First-principles data

Q: What does DFT-PBEsol give for the Ba2GeO2Te2 (0 1 0) surface [P2_1/m, no. 11] (film 9.6 angstroms in thickness)?
A: The mean nearest-neighbor separation is 2.222 angstrom, the slab thickness between the outermost nuclei is 8.036 angstrom and the smallest interatomic separation is 1.793 angstrom.

Task: estimate the DFT-r2SCAN result for Cs2Te3 [Cmc2_1, no. 36].
Answer: a-axis length 8.711 angstrom, unit cell dimension b 12.35 angstrom and unit cell dimension c 8.759 angstrom

Task: estimate the DFT-PBEsol result for In(Pb) in a sheet of CaPb2O2Cl2 (sublattice concentration 1/10) (remark: doubtful).
Answer: electron affinity χ 4.27 eV

Q: What does DFT-PBEsol give for the ordered AlP0.4Sb0.6 (1 0 0) surface [I-4m2, no. 119] (film 6.2 angstroms in thickness)?
A: The workfunction is 4.96 eV.

Task: estimate the AM05 result for MgCoNi2C [P4/mmm, no. 123].
Answer: DOS near E_F (about ±0.4 eV) 0.650 states/eV per atom

Task: estimate the DFT-r2SCAN result for a neutral Au-on-Te antisite in LiLa2AuO2Te2 [P-4m2] (32-atom cell, from the pure elements).
Answer: E_form 2.17 eV

Task: estimate the optB88-vdW result for neutral Vac(Ir) in IrPd2Zn5 [I4/mmm, no. 139] (32-atom supercell).
Answer: DOS near E_F (about ±0.4 eV) 0.303 states/eV per atom

Task: estimate the DFT-HSE06 result for In(W) (site 2 of 2) in ordered Ta0.5Nb0.5WSe4 [P3m1, no. 156] (sublattice concentration 1/8) (remark: doubtful: the cells may differ in a second way, such as a distortion that only some of them made, so their differences needn't come from the stated change).
Answer: DOS near E_F (about ±0.4 eV) 0.357 states/eV per atom